Calculated properties

1. Cl substituted for Co at the Σ3 (112)[1-10] STGB in cubic fluorite-type CoSi2, most stable solute configuration, Γ = 1/1.04 atoms/nm²: r2SCAN shortest Cl-Si distance from the solute 2.18 Å, shortest Cl-Co distance from the solute 2.93 Å, Bader charge of the Cl solute -0.97 e, Voronoi volume of the Cl solute 15.8 Å³